Crystal & Symmetry & Case & Theory & Remark & Result & experiment \\
\hline
hexagonal NaHg₂(101̄0) surface & P6/mmm & 4.5 Å film & LDA & - & electron work function 3.76 eV & - \\
cubic magnesia & Fm3̄m & substitutional Sb impurity at the Mg site (Sb_{Mg}), 1 in 27 & AM05 & doubtful: it includes the strain energy of another functional's geometry & substitution energy 8.37 eV & - \\
rhombohedral scandium aluminate & R3c & substitutional Sn impurity at the Al site (Sn_{Al}), 1 in 8 & LDA & - & net magnetic moment of the simulation cell (spin only) 0.987 μB; highest spin moment of any atom 0.113 μB & - \\
hexagonal NaBa₃N(112̄0) surface & P6₃/mmc & 16.7 Å film & PBEsol & - & average nearest-neighbor distance 2.982 Å; film thickness (nucleus to nucleus) 16.15 Å; shortest interatomic distance d_min 2.647 Å & - \\
GaAl3N4 & P3m1 & neutral Al vacancy (site 3 of 3), 32-atom cell & LDA & - & highest spin moment of any atom 0.257 μB & - \\
Mg2CdZnTe4 & P3m1 & neutral Zn vacancy, 32-atom cell & PBEsol & doubtful & net magnetic moment of the simulation cell (spin only) 0.181 μB; highest spin moment of any atom 0.024 μB & - \\
orthorhombic CoPdNiSi₆ & Imm2 & - & r²SCAN & - & E_f -0.33 eV per atom & - \\
tetragonal hafnia(100) surface & - & 5.3 Å film & HSE06@PBE & - & theoretical bandgap 4.12 eV & bulk HfO2 (monoclinic, P21/c): band gap 5.8 eV \\
orthorhombic palladium disulfide(010) surface & - & 8.4 Å film & PBEsol & - & valence band maximum below the vacuum level 4.99 eV & - \\
hexagonal ZrCo₆Si₅Ge & P6mm & - & PET-OMat-S (machine-learned potential) & - & polycrystalline transverse sound velocity 4.192 km/s; elastic-constant Debye temperature TD 600.8 K & - \\
CoIr2Ni5Si8 & Pm & - & r²SCAN & - & D_calc 7.971 g/cm^3; average nearest-neighbor distance 2.288 Å; lattice parameter along the a axis 7.830 Å; unit-cell parameter b 3.282 Å; cell parameter along the c axis 7.834 Å; conventional unit cell angle β 95.70 ° & - \\
orthorhombic TiNbO₄(100) surface & Cmmm & 9.9 Å film & r²SCAN & doubtful: it includes the strain energy of another functional's geometry & surface energy γ 0.98 J/m2 & - \\
monoclinic Ga₂AlAsSb₂ & Cm & neutral As vacancy (V_{As}) (site 2 of 2), 36-atom cell & LDA & - & theoretical energy gap between occupied and unoccupied states 0.000 eV & - \\
cubic nickel cobalt sulfide & Fd3̄m & substitutional P impurity at the S site (P_{S}), 12.5% P & LDA & - & average DOS within approximately ±0.4 eV of the Fermi level 0.597 states/eV per atom & - \\
rhombohedral dicalcium nitride(112̄0) surface & R3̄m & 5.4 Å film & MACE-MPA-0 (machine-learned potential) & - & surface energy γ 0.83 J/m2 & - \\
rhombohedral InAlO₃(112̄0) surface & R3m & 4.9 Å film & MACE-MPA-0 (machine-learned potential) & - & surface energy γ 1.23 J/m2 & - \\
orthorhombic Pb₂CdAs₂ & Cmc2₁ & - & PBE & without LO-TO splitting & top zone-centre optical mode 160 1/cm & - \\
tetragonal Ba₂TiNbO₆ & P4/mmm & - & MACE-MPA-0 (machine-learned potential) & - & V/N 13.8 Å³ per atom & - \\
Pd2GeSi & P21/m & (010) surface, 3.5 Å film & PBE & - & electron work function 4.55 eV & - \\
rock-salt calcium selenide(001) surface & Fm3̄m & 14.9 Å film & SevenNet-l3i5 (machine-learned potential) & - & surface energy γ 0.35 J/m2 & - \\
monoclinic BaGa₂As₂(010) surface & P2₁/c & 9.9 Å film & HSE06@PBE & - & theoretical smallest direct gap 1.191 eV & - \\
orthorhombic WMo₂(001) surface & Fmmm & 6.7 Å film & LDA (VWN) & - & average DOS within approximately ±0.2 eV of the Fermi level 0.975 states/eV per atom & - \\
rhombohedral ordered In₀.₄Al₀.₆P₀.₆As₀.₄(112̄0) surface & R3m & 8.1 Å film & LAK & doubtful: it includes the strain energy of another functional's geometry & surface energy γ 0.81 J/m2 & - \\
orthorhombic MgMn₃F₈ & Immm & neutral F vacancy (V_{F}) (site 3 of 3), 24-atom cell & PBE & - & mean outward NN displacement Δr around the defect -0.027 Å; max. displacement of host atoms 0.179 Å & - \\